First-principles data

* Ca2PtAu (110) (No. 123), 9.9 Å slab: HSE03 (remark: doubtful) density of states within about 0.2 eV of the Fermi energy 0.401 states/eV per atom
* MgCo3Al2 (P4/mmm), (110) surface, 8.1 Å film: PBEsol net spin moment 0.26 μB per atom
* ordered Mg0.5Cd0.5S0.5Se0.5 (No. 123): r2SCAN average volume per atom 20.6 A^3/atom
* MgSc2Ir (Fm-3m), Mn substituting for Sc, 1 in 16: SevenNet-0 (machine-learned potential) ΔE_sub 1.00 eV